DFT results

hexagonal ZrNi6Si4 in P-6m2; MACE-MPA-0 (machine-learned potential); shear modulus (Hill average) 79.08 GPa; Young's modulus (Hill average) 206.0 GPa; elastic constant C11 270.9 GPa; elastic constant C12 120.1 GPa; elastic constant C13 135.8 GPa; elastic constant C33 238.8 GPa
orthorhombic Cu2FeSiSe4 in Fmm2; SevenNet-0 (machine-learned potential); volume 21.5 Å³/atom
cubic Sr2GaNbO6 in Fm-3m; DFT-LDA (remark: doubtful: it includes the strain energy of another functional's geometry); formation energy -3.09 eV/atom
trigonal Sn4Ge7C in P3m1; SOGGA; volume 24.2 Å³/atom
rhombohedral Ba2CoGa in R3m; DFT (PBEsol) (remark: without LO-TO splitting); highest zone-center phonon 201 cm-1
orthorhombic LaLu3O6 in Pmn21, biaxially strained by +2% in the (100) plane, cell otherwise fixed; SevenNet-0 (machine-learned potential); energy relative to the unstrained cell 9.429 meV/atom; mean in-plane stress, positive in tension 5.630 GPa
tetragonal Mn2FePb in P4/mmm; PBEsol+DMFT; largest lasting moment of a d shell in the paramagnet 3.025 μB; largest instantaneous moment of a d shell 3.306 μB
rhombohedral YTi2 in R-3m, with the lattice vectors of YSc2; PBEsol+DMFT; largest lasting moment of a d shell in the paramagnet 0.410 μB; largest instantaneous moment of a d shell 1.762 μB; mass enhancement of the quasiparticles 1.273